Computed values

WC run on cubic BaVO3 (space group Pm-3m) finished: theoretical electronic band gap = 0.00 eV
r2SCAN run on rhombohedral Ga4BN2As3 (space group R3m), same cell size and shape as Ga4BN2P3 finished: average DOS within approximately ±0.2 eV of the Fermi level = 0.118 states/eV per atom
r2SCAN run on orthorhombic aluminum tetraoxycarbide (space group Cmc2_1), (001) plane strained biaxially by +1% (remark: doubtful) finished: mh* (harmonic average over directions) = 5.494 m_e
HSE06 run on hexagonal Fe4ZnGaN2 (space group P-6m2) (remark: doubtful: the cell isn't fully relaxed) finished: magnetic moment = 1.84 μB/atom
MACE-MPA-0 (machine-learned potential) run on tetragonal Sn2Cd2S3Se (space group P4/mmm) finished: C44 = 16.35 GPa, VRH Poisson's ratio = 0.326, vL (polycrystal) = 3.793 km s⁻¹, transverse elastic wave velocity in the polycrystal = 1.926 km s⁻¹, θD^el = 223.9 K
SevenNet-l3i5 (machine-learned potential) run on tetragonal TaZnAl2 (space group I-4m2) finished: incompressibility = 125 GPa
LDA run on monoclinic C14H24Sn2 (space group C2/m) finished: atomic volume = 9.9 Å³ per atom
LDA run on Heusler MnPd2Sb (space group Fm-3m) (remark: doubtful: it includes the strain energy of another functional's geometry) finished: ΔHf = -0.16 eV/atom
r2SCAN run on monoclinic Y6ScInN8 (space group C2/m), (001) plane strained biaxially by +1% finished: unit-cell parameter a = 22.46 Å, unit-cell parameter b = 3.450 Å, c lattice constant = 5.895 Å, mass density = 5.879 g/cm3, average nearest-neighbor distance ⟨dNN⟩ = 2.399 Å, minimum distance from Sc to its nearest neighbors = 2.343 Å
LDA run on rhombohedral Cs4HgP2 (space group R-3m) finished: electron effective mass = 0.29 m_e
LDA run on cubic CrMn2Co (space group Fm-3m), (110) plane strained biaxially by +2.4% (remark: doubtful) finished: atomic volume = 11.0 Å³ per atom
PBEsol run on hexagonal Zr2CrN (space group P6_3/mmc) (remark: not the ground state) finished: average DOS within approximately ±0.2 eV of the Fermi level = 0.607 states/eV per atom, spin polarization near the Fermi level = -0.03 %, largest on-site spin moment = 2.299 Bohr magnetons